Calculated properties

* magnesium vanadium sulfide (Mg3VS4) in Pm-3m, #221, temperature: 300: r2SCAN+rVV10 4ph scattering rate Γ_4ph normalised by the total rate for heat-carrying modes at room temperature (BTE with r2SCAN force constants) 13.3 %, phonon mean free path at 50% cumulative lattice thermal conductivity at room temperature (BTE, r2SCAN) 56.1 nm